Simulation summary

Within HSE06, interstitial hydrogen in amorphous InGaZnO4 (site-averaged) (remark: a learned potential made the glass; not checked against measurements; leaves out levels buried in the valence band, so may be too shallow; some of its traps are shallow in r2SCAN, and may ionise in a larger cell) is found to have a filled Kohn-Sham defect level relative to the conduction band minimum (charge -1, as a hydroxyl beside two trapped electrons) of -0.89 eV.